AlGaAsSb (space group R3m) by PET-OMAD-S (machine-learned potential) -> softest optical mode frequency at q = 0 (negative if unstable) 54.01 cm-1, isotropic average of the lattice thermal conductivity tensor at 300 K 21.37 W/(m K), lattice thermal conductivity perpendicular to the c axis at 300 K 20.63 W/(m K), c-axis phonon thermal conductivity κ<sub>ph</sub> at T = 300 K 22.85 W/(m K), average lattice thermal conductivity of the isotopically pure crystal at 300 K 21.70 W/(m K)
NiCaGe (space group P4/nmm) by DFT (PBEsol) -> softest optical mode frequency at q = 0 (negative if unstable) 77.50 cm-1
SnInSb (space group P3m1), ε_[0001] = +0.75%, uniaxial by SevenNet-0 (machine-learned potential) -> softest optical mode frequency at q = 0 (negative if unstable) 61.33 cm-1
VAl (space group Pmma) by DFT (PBEsol) -> softest optical mode frequency at q = 0 (negative if unstable) -113.7 cm-1
AgAu<sub>2</sub>Cu<sub>2</sub> (space group C2/c), (001) biaxial strain, ε = +1.5% by EAM (force field) -> softest optical mode frequency at q = 0 (negative if unstable) 45.00 cm-1
ordered Ge<sub>0.375</sub>Si<sub>0.625</sub> (space group R3m), ε_[0001] = -1.6%, uniaxial by DFT (r2SCAN) -> softest optical mode frequency at q = 0 (negative if unstable) 63.50 cm-1
RbCsHOCl (space group P1), (001) in-plane biaxial strain of +1.5%, no out-of-plane cell relaxation by HISS -> softest optical mode frequency at q = 0 (negative if unstable) 35.19 cm-1
Zr4C3O (space group Cmmm) by PET-OMAD-S (machine-learned potential) -> softest optical mode frequency at q = 0 (negative if unstable) 170.5 cm-1
Al<sub>3</sub>Fe<sub>2</sub>Ca (space group P4/mmm), [110], [001] shear strain component = +1.12% by hybrid DFT (HSE06) -> softest optical mode frequency at q = 0 (negative if unstable) 107.1 cm-1
Mg2KInS4 (space group I-42m) by MACE-MPA-0 (machine-learned potential) -> softest optical mode frequency at q = 0 (negative if unstable) 83.25 cm-1
Ca2AuCu (space group P4/mmm) by DFT (PBEsol) -> softest optical mode frequency at q = 0 (negative if unstable) 29.96 cm-1, 300 K lattice-scattering resistivity in the basal plane 12.10 μΩ·cm, phonon-induced electrical resistivity in the c direction at 300 K 12.14 μΩ·cm, electron-phonon interaction constant lambda 0.403, average distance an electron travels between collisions at 300 K 7.819 nm
cubic monocalcium silicate perovskite, (110) biaxial strain, ε = +3% by DFT (LDA) -> softest optical mode frequency at q = 0 (negative if unstable) 163.8 cm-1, average high-frequency dielectric constant 3.846, static refractive index n(0) averaged over directions 1.961 [measured: unstrained CaSiO3 (wollastonite, P-1): refractive index = 1.632 (at 589 nm, single listed value)]